Calculated properties

Compound & Space group & Case & Theory & Remark & Result \\
\hline
Ni$_{3}$AlB & P6$_{3}$/mmc & - & r2SCAN & - & unscreened plasma energy of the conduction electrons 4.36 eV; lowest plasmon frequency 17.44 eV; plasmonic figure of merit −ε′/ε″ at 633 nm 0.32; solar absorptance α$_{s}$ (opaque) 44 %; luminous transmittance T$_{lum}$ for a 10 nm thin film 45 %; energy width ΔE of the hyperbolic window 0.00 eV \\
Na$_{3}$YU$_{2}$Se$_{6}$ & C2/m & - & r²SCAN+rVV10 & - & occupation n_4d per Y atom 1.8; occupation n_6d per U atom 2.0; occupation n_5f per U atom 3.2; occupied U 5f band centre relative to the VBM -0.34 eV; occupation n_4p per Se atom 4.7; occupied Se 4p band centre relative to the VBM -3.47 eV \\
Y$_{10}$RuAg$_{3}$ & P6$_{3}$/mmc & 99Ru Mössbauer spectrum & r2SCAN & - & Ru Mössbauer isomer shift with respect to ruthenium metal 0.36 mm/s; quadrupole coupling eQV_zz at the Ru site 0.83 mm/s; electric field gradient (EFG) V$_{zz}$ at ruthenium nuclei 10.7 ×10²¹ V/m²; η$_{Q}$(Ru) 0.00 \\
TiCu$_{4}$Au & F$\bar{4}$3m & - & r2SCAN & - & occupation n_3d per Ti atom 2.9; E$_{F}$-referenced center of mass of the occupied Ti 3d partial DOS -2.11 eV; occupation n_3d per Cu atom 9.7; E$_{F}$-referenced center of mass of the occupied Cu 3d partial DOS -3.22 eV; occupation n_5d per Au atom 9.6; E$_{F}$-referenced center of mass of the occupied Au 5d partial DOS -5.19 eV \\
vanadium ditelluride & C2/m & - & r²SCAN+rVV10 & - & worst-axis ρ$_{0λ}$ 52.4 ×10⁻¹⁶ Ω m²; current spin polarization -34 % \\
CsZnPdF₅ (cesium zinc palladium fluoride) & #74 & - & r2SCAN & - & formation energy -2.31 eV atom⁻¹ \\
LaPdCuSb$_{2}$ & P4/nmm & - & r2SCAN & - & electric field gradient (EFG) V$_{zz}$ at lanthanum nuclei 0.53 ×10²¹ V/m²; η$_{Q}$(La) 0.00; La quadrupolar coupling constant C$_{Q}$ (absolute value) 2.62 MHz; highest pure quadrupole resonance frequency of lanthanum 0.562 MHz; electric field gradient (EFG) V$_{zz}$ at copper nuclei -1.20 ×10²¹ V/m²; η$_{Q}$(Cu) 0.00 \\
C$_{12}$H$_{14}$O$_{6}$ & P2$_{1}$/c & - & r²SCAN+rVV10 & - & formation energy -0.43 eV atom⁻¹ \\
AgNiSe$_{2}$ & P6$_{3}$/mmc & - & r2SCAN & - & d$_{NN}$(Ni–Se) 2.42 Å; d$_{NN}$(Ag–Se) 2.49 Å \\
Li$_{2}$MnCl$_{5}$ & Cm & - & HSE06 & - & maximum absolute site-projected moment within Mn spheres 3.71 μ_B \\
Sr3Zn2In & P4/mmm & - & r2SCAN & - & mean Bader basin volume V$_{Bader}$ of Sr 22.0 Å3; mean Bader basin volume V$_{Bader}$ of Zn 37.1 Å3; mean Bader basin volume V$_{Bader}$ of In 44.0 Å3 \\
C$_{12}$H$_{28}$N$_{4}$O$_{2}$P$_{2}$ & P$\bar{1}$ & - & r²SCAN+rVV10 & - & occupation n_2p per C atom 3.1; occupied C 2p band centre relative to the VBM -5.17 eV; occupation n_1s per H atom 0.7; occupied H 1s band centre relative to the VBM -5.30 eV; occupation n_3p per P atom 1.6; occupied P 3p band centre relative to the VBM -5.98 eV \\
Tl₃Nd₂DyTe₆ (thallium neodymium dysprosium telluride) & #12 & - & r²SCAN+rVV10 & 4f levels left out & convex hull distance ΔE$_{hull}$ 2 meV per atom; D$_{calc}$ 7.19 g/cm^3; formation energy with SOC -1.208 eV atom⁻¹ \\
KHfPS5 & C2/m & - & r²SCAN+rVV10 & - & d$_{NN}$(P–S) 1.98 Å; d$_{NN}$(Hf–S) 2.42 Å; d$_{NN}$(K–S) 3.18 Å \\
Mg$_{8}$Ga$_{3}$Ge$_{2}$ & Cmmm & - & r2SCAN & - & real relative permittivity (n² − k²) at 633 nm 7.2; Im(ε) at 633 nm 30 \\
Ca3LaZn8 & P3m1 & - & r2SCAN & - & occupation n_5d per La atom 3.3; E$_{F}$-referenced center of mass of the occupied La 5d partial DOS -1.91 eV; occupation n_4f per La atom 0.2; E$_{F}$-referenced center of mass of the occupied La 4f partial DOS -1.07 eV; occupation n_3d per Zn atom 10; E$_{F}$-referenced center of mass of the occupied Zn 3d partial DOS -7.36 eV \\